gaseous ZnBr2⁻, doublet, anion of: zinc dibromide by ωB97X-D3(BJ) → Zn(center)–Br(ligand) distance 2.425 Å, θ(Br–Zn–Br) 117 °
intermediate species in the vapor-phase ligand exchange of ScBr₃ with Zn(C₂H₅)₂ producing Sc(C₂H₅)Br₂ and Zn(C₂H₅)Br, singlet state, off-pathway, with both old and new bonds present by ωB97X-D3(BJ) → Zn–Br separation for the bond created by the reaction 2.71 Å, Zn-Br Mayer bond order (bond formed by the reaction) 0.28